compound & symmetry & method & remark & mixing energy relative to Ba₂GeP₂ and Ba₂SnP₂ in the P21/c structure [meV per atom] \\
\hline
Ba₄SnGeP₄ & P2₁ & HSE06 & doubtful: it includes the strain energy of another functional's geometry & 7.111 \\